tetragonal Rh5MnSc2B2 [P4/mbm] by DFT (r2SCAN) -> formation energy from the elements -0.86 eV atom⁻¹
rhombohedral Cr3NiNa3S8 [R-3m] by DFT (r2SCAN) -> formation energy from the elements -1.06 eV atom⁻¹
tetragonal Ir4MgSc5 [P4/mmm] by DFT (r2SCAN) -> formation energy from the elements -0.92 eV atom⁻¹
La4Rh3Bi8 [P-4m2] by r2SCAN+rVV10 -> formation energy from the elements -0.75 eV atom⁻¹
hexagonal Ga2Pd4ScY [P-6m2] by DFT (r2SCAN) -> formation energy from the elements -0.89 eV atom⁻¹
trigonal Cu2TiP2 [P-3m1] by DFT (r2SCAN) -> formation energy from the elements -0.60 eV atom⁻¹
orthorhombic ZnZrSb2 [Amm2] by DFT (r2SCAN) -> formation energy from the elements -0.42 eV atom⁻¹
monoclinic AcCs4O4 [C2/m] by r2SCAN+rVV10 -> formation energy from the elements -1.85 eV atom⁻¹